First-principles data

monoclinic Cd₂Si₂PAs₃ [C2], Ge_P, 1 in 4; DFT-r2SCAN; substitutional energy: 1.50 eV
cubic perovskite BaSnO₃, Si_Sn, 25% Si; mTASK; theoretical largest energy gap near the Fermi level: 2.238 eV; theoretical energy of the lowest unoccupied state relative to the highest occupied state: 2.238 eV; vs measured: undoped BaSnO3 (perovskite, Pm-3m): band gap 3.1 eV
orthorhombic LaNdNi₄Ge₂Sb₂ [Imma]; DFT-PBEsol (remark: doubtful); ΔE_mix vs. P4/nmm LaNi₂GeSb and P4/nmm NdNi₂GeSb: 1.383 meV/atom
Ba2LaAg6 [P6/mmm], (10-10) surface, 21.6 Å film; AM05; theoretical band gap Eg: 0.00 eV